Simulation summary

Mo (110), bare, reaction MoCl5 → MoCl4* + Cl* at a full inhibitor layer of acetic acid (bound by AcOH → C2H3O* + O* + ½ H2; 3.9 per nm²), at a gas pressure of 10 Pa, in a 1.54 nm² simulation cell
functional: transition-state theory on rev-vdW-DF2//r²SCAN+rVV10
remark: not checked against measurements; from a constrained structure, not a true saddle; with estimated vibrations
log10 of the reverse rate constant in s⁻¹ (400 °C): 7.3
log10 of the reaction probability per collision (400 °C): -0.1

W (110), bare, reaction Mo(cht)(CO)3 → C10H7MoO3* + H* (by C-H scission; Mo(cht)(CO)3 = tricarbonyl(cycloheptatriene)molybdenum), at a gas pressure of 10 Pa, in a 1.13 nm² simulation cell
functional: transition-state theory on optB88-vdW//r²SCAN+rVV10
remark: r2SCAN+rVV10 missed its lab check on sticking probabilities
log10 of the reverse rate constant in s⁻¹ (250 °C): 3.4
log10 of the reaction probability per collision (250 °C): 0.0

Ru (0001), bare, reaction HfCl4 → HfCl3* + Cl* at a full inhibitor layer of benzaldehyde (bound by benzaldehyde → C7H5O* + ½ H2; 2.5 per nm²), less one molecule per cell,, at a gas pressure of 10 Pa, in a 1.57 nm² simulation cell
functional: transition-state theory on optB88-vdW//r²SCAN+rVV10
remark: not checked against measurements; an unconfirmed saddle; other bonds change too; the inhibitors move aside, over an unknown barrier; with estimated vibrations
log10 of the reverse rate constant in s⁻¹ (250 °C): 2.5

a-Si3N4 surface bearing 4.3 NH2 groups and 4.3 NH groups per nm², reaction [C4H10N]H* + RuO4 → [C4H10N]ORuO2(OH)* at a full inhibitor layer of butylamine (bound by BuNH2 → C4H11N*; 1.7 per nm²), less one molecule per cell,, at a gas pressure of 10 Pa, in a 1.16 nm² simulation cell
functional: transition-state theory on r²SCAN+rVV10
remark: not checked against measurements; a higher saddle may lie on the way; a lower path may exist; an unconfirmed saddle; its edge-sharing tetrahedra may be unusually reactive; one patch of a glass that a learned potential made; the slab has a lower form; with estimated vibrations
log10 of the reverse rate constant in s⁻¹ (250 °C): -7.8
log10 of the reaction probability per collision (250 °C): -4.4

amorphous Al2O3 film surface with an areal OH density of 7.2/nm², reaction OH* + BuCCH → C6H9* + H2O (BuCCH = 1-hexyne), at a gas pressure of 10 Pa, in a 1.11 nm² simulation cell
functional: transition-state theory on optB88-vdW//r²SCAN+rVV10
remark: r2SCAN+rVV10 missed its lab check on sticking probabilities; one patch of a glass that a learned potential made; the slab has a lower form
log10 of the reverse rate constant in s⁻¹ (250 °C): 12.6
log10 of the reaction probability per collision (250 °C): -14.7

Cu (111), bare, reaction HfCp(NMe2)3 → C11H22HfN3* + H* (by C-H scission; HfCp(NMe2)3 = (cyclopentadienyl)tris(dimethylamido)hafnium) at a full inhibitor layer of 2,2,6,6-tetramethyl-3,5-heptanedione (enol) (bound by Hthd → C11H19O2* + ½ H2; 1.3 per nm²), at a gas pressure of 10 Pa, in a 1.48 nm² simulation cell
functional: transition-state theory on r²SCAN+rVV10
remark: not checked against measurements; a product has no bond to the surface, and might desorb; the inhibitors move aside, over an unknown barrier; with estimated vibrations
log10 of the reverse rate constant in s⁻¹ (250 °C): 12.7

bare TiN(100), reaction [C4H7O]* + MoO2Cl2 → Cl* + [C4H7O]MoO2Cl* at a full inhibitor layer of butanal (bound by butanal → C4H7O* + ½ H2; 5.6 per nm²), 1.78 nm² cell, gas at 10 Pa
functional: transition-state theory on rev-vdW-DF2//r²SCAN+rVV10
remark: not checked against measurements; from a constrained structure, not a true saddle; the top may be a constrained point on the way into the layer; with estimated vibrations
log10 of the reverse rate constant in s⁻¹ (400 °C): 0.4

amorphous HfO2 with 6.7 OH per nm², reaction O-H* + MoCl5 → O-MoCl4* + HCl at a full inhibitor layer of acetic acid (bound by AcOH + OH* → C2H3O2* + H2O; 6.7 per nm²), less one molecule per cell,, 1.19 nm² cell, gas at 10 Pa
functional: transition-state theory on rev-vdW-DF2//r²SCAN+rVV10
remark: not checked against measurements; a surface atom is drawn up, over an unknown barrier; from a constrained structure, not a true saddle; one patch of a glass that a learned potential made; other bonds change too; with estimated vibrations
log10 of the reverse rate constant in s⁻¹ (400 °C): -10.0